Computed values

AlHF(ads) → AlF(ads) + H(ads) on the Rh(111) surface | rev-vdW-DF2 | Al-H bond length in the transition state (breaking bond): 2.40 angstrom | TS imaginary mode frequency with a frozen slab (absolute value): 312 1/cm | Bader charge on the adsorbate in the transition state (net): 1.08 e | ZPE correction to Ea,fwd: -0.03 eV